[DFT (r2SCAN)] AlV₂O₄ in Fd3̄m, No. 227, (310) surface plane: E_surf = 2.01 J m⁻²